First-principles data

Q: What does PBEsol on r2SCAN geometries give for ruthenium interstitial in amorphous Cu50Ta50 (atom relaxed after insertion at the largest voids, unweighted mean over sites) (remark: not checked against measurements; a learned potential made the glass; other atoms move most in some hops)?
A: The saddle-point energy of the lowest-barrier hop relative to bulk Ru is 1.26 eV.